First-principles data

r²SCAN run on Sr2NF (space group Fd-3m), (210) surface, ending in N (out of Sr2N2F2) over Sr, Sr2NF2 (out of Sr2N2F2) and Sr finished: filled surface-state level above Ev = 0.49 eV, E_CBM − ESS (lowest unoccupied surface state) = 0.90 eV, directionally averaged tensile surface stress = 0.1 N/m
r²SCAN run on MoLa2O6(116) surface (space group I41/acd), terminated by O over 2 O finished: filled surface-state level above Ev = 0.13 eV, directionally averaged tensile surface stress = 1.5 N/m
r²SCAN run on WTmO4Cl(110) surface (space group P-1), terminated by O over Cl and W (remark: 4f levels left out) finished: filled surface-state level above Ev = 0.14 eV, directionally averaged tensile surface stress = 3.1 N/m
r²SCAN run on Ca2Al(SO4)2ClF2·4H2O (space group I4/m), (100) surface, ending in O over O2H2 finished: filled surface-state level above Ev = 0.58 eV, directionally averaged tensile surface stress = 0.8 N/m
r2SCAN+U run on CrO (space group Cccm), (111) surface, ending in O over 2 Cr finished: filled surface-state level above Ev = 0.17 eV, E_CBM − ESS (lowest unoccupied surface state) = 0.18 eV, directionally averaged tensile surface stress = 0.0 N/m
r²SCAN run on Ga3O3(PO4) (space group R3m), (11-20) surface, ending in GaO over O finished: filled surface-state level above Ev = 1.06 eV, E_CBM − ESS (lowest unoccupied surface state) = 0.48 eV, directionally averaged tensile surface stress = 5.1 N/m
r²SCAN run on BaBiO(BO3) (space group Pnma), (101) surface, ending in 2 O over O finished: filled surface-state level above Ev = 0.30 eV, directionally averaged tensile surface stress = 0.4 N/m
r²SCAN run on ZnSc2O4 (space group Fd-3m), (100) surface, ending in half a plane of Zn over Sc2O4 finished: filled surface-state level above Ev = 0.21 eV, directionally averaged tensile surface stress = -0.9 N/m
r2SCAN+U run on rhombohedral iron(III) fluoride(10-14) surface (space group R-3c), terminated by F over FeF finished: filled surface-state level above Ev = 1.08 eV, directionally averaged tensile surface stress = -0.2 N/m
r²SCAN run on clinopyroxene ZnSiO3 (space group C2/c), (110) surface, ending in O (out of SiO2) over SiO (out of SiO2) and O finished: filled surface-state level above Ev = 0.83 eV, E_CBM − ESS (lowest unoccupied surface state) = 0.11 eV, directionally averaged tensile surface stress = 0.9 N/m
r2SCAN+U run on NaFeMo2O8 (space group C2/c), (10-2) surface, ending in O over O finished: filled surface-state level above Ev = 0.31 eV, directionally averaged tensile surface stress = 0.6 N/m
r2SCAN+U run on double perovskite MoNiBa2O6(110) surface, terminated by 2 O over Ba2NiMoO2 finished: filled surface-state level above Ev = 0.60 eV, E_CBM − ESS (lowest unoccupied surface state) = 0.10 eV, directionally averaged tensile surface stress = 0.3 N/m